Calculated properties

With r2SCAN+rVV10, we obtain for a free-standing (110) film of 5 cation layers cut from monoclinic (P21/c) Hf0.5Zr0.5O2 (Hf and Zr in alternate planes, bare) (remark: not checked against measurements) a mean bond length in cation layer 1 (counted from the face with the higher vacuum level) of 2.040 Å, a mean bond length in cation layer 2 (counted from the face with the higher vacuum level) of 2.146 Å, a mean bond length in cation layer 3 (counted from the face with the higher vacuum level) of 2.127 Å, a mean bond length in cation layer 4 (counted from the face with the higher vacuum level) of 2.131 Å and a mean bond length in cation layer 5 (counted from the face with the higher vacuum level) of 2.072 Å. Calculations on an interstitial Mo atom (Mo<sub>i</sub>) in bromellite (beryllia) with HSE06 (remark: the guest may have taken a host atom's site) yield a distance from the Mo atom to its nearest neighbour, O (charge +5) of 1.69 Å and a distance from the Mo atom to its nearest neighbour, O (charge +4) of 1.83 Å.